First-principles data

[DFT (PBE)] Mn4NiPt3 [#123]: energy of formation = -0.39 eV per atom
[hybrid DFT (HSE06)] Cs2KInP2 [#72]: energy of formation = -0.45 eV per atom
[DFT (PBE)] KOsO3 [#221]: energy of formation = -1.23 eV per atom
[DFT (r2SCAN)] LiInF4 [#149]: energy of formation = -2.89 eV per atom